{"formula": "Ag diffusion along the Σ5 (310)[001] symmetric tilt grain boundary in fcc Rh", "xc": "PBEsol", "remark": "the same calculation in r2SCAN missed its lab check; may depend on the cell's width", "diffusion barrier of the Ag interstitial or interstitialcy along [001] [eV]": 1.00, "diffusion barrier of the Ag interstitial or interstitialcy along [1-30] [eV]": 1.16}